Simulation summary

Compound  Space group  System  Theory  Remark  Result  lab value
TiMo2S3Se3  Cm  two-dimensional (2D) nanosheet, 2 ML  HSE06+D3  -  computed band gap 0.8 eV  -
In3NP2  Imm2  (010) surface, 11.9 Å film  PET-MAD-S 1.6+D3(BJ) (machine-learned potential)  -  surface energy 0.8 J/m2  -
Ba3Sr  Cmcm  neutral Ba vacancy defect (VBa) (next to 8 Ba), 32-site supercell, μ_Sr at the Sr-rich limit  DFT-PBEsol  -  formation energy 1.0 eV  -
2H-MoTe2  P63/mmc  K substituting for Mo, 1 in 8  r2SCAN+rVV10  -  substitution energy 3.7 eV  -
TiTaSn4  I4/mcm  substitutional Mo on the Ti site (MoTi), 1 out of 4  r2SCAN+SOC  -  density of states within about 0.4 eV of the Fermi level 0.577 states/eV per atom  -
La3BiTe2  C2/m  -  DFT-HSE06  -  volume 35 Å³/atom  -
TiIr2Ga  P4/mmm  substitutional Al on the Ga site (AlGa), 1 out of 8  r2SCAN+SOC  -  substitution energy -0.9 eV  -
SrTiPd6  P4/mmm  neutral Pd vacancy defect (VPd) (next to 8 Pd and 4 Sr), simulation box of 32 atoms  r2SCAN+SOC  -  density of states within about 0.4 eV of the Fermi level 0.532 states/eV per atom  -
MgHfPtZn  F-43m  (1 1 0) slab, thickness t = 9.1 Å  DFT-PBEsol  -  work function 4.2 eV  -
RbK2V3Cl18  Imm2  -  DFT-PBEsol  -  volume 28 Å³/atom  -
TiTaMoAl  P4mm  (110) surface, 11.5 Å film  GAM  -  work function 4.6 eV  -
SnO2  Pnma  (0 0 1) slab, thickness t = 16.9 Å  HISS  -  computed smallest direct gap 4.239 eV  bulk SnO2 (tetragonal, P42/mnm): band gap = 3.6 eV
Mg3IrAu2  P4/mmm  -  DFT-r2SCAN  -  formation energy -0.5 eV/atom  -
Li2BeSiSe4  I-4  -  DFT-PBEsol  -  bulk modulus 43 GPa  -
θ-TaN  -  (11-20) slab, thickness t = 5.9 Å  r2SCAN+rVV10  doubtful: it includes the strain energy of another functional's geometry  surface energy 3.7 J/m2  -
V2Nb3Ta2C7  R3m  -  DFT-PBEsol  -  density of states within about 0.4 eV of the Fermi level 0.411 states/eV per atom  -